Simulation summary

Zr₂IrCu intermetallic (No. 225) / r2SCAN meta-GGA / volume 17.6 Å³ per atom
YMgPd (P-62m) / DFT (PBE) / formation energy -0.69 eV per atom
WIrGa intermetallic (No. 216) / HSE06 hybrid DFT / calculated band gap 0.15 eV
Rh2CoIn (Fm-3m) / r2SCAN meta-GGA / net magnetic moment 0.72 μB per atom
PbThO3 (Pm-3m) / r2SCAN with spin-orbit coupling / split-off energy of the valence edge in r2SCAN 1.683 eV / spin splitting at the valence edge in r2SCAN 0.000 meV / Rashba coefficient of the valence edge in r2SCAN 0.00 eV Å / spin splitting at the conduction edge in r2SCAN 0.000 meV / Rashba coefficient of the conduction edge in r2SCAN 0.00 eV Å
Sr₂CrCl₆ (strontium chromium chloride) (No. 5) / r2SCAN+U (remark: the magnetic order is undecided) / largest atomic moment 3.45 μB / magnetisation 0.16 T / lead of parallel spins over the best other order 0.0 meV per magnetic atom
CsFeF₄ (cesium iron fluoride) (No. 123) / HSE06 hybrid DFT / largest atomic moment 4.06 μB / magnetisation 0.00 T / lead of parallel spins over the best other order -94 meV per magnetic atom
YbSO4 (P6422) / DFT (PBE) / calculated band gap 0.18 eV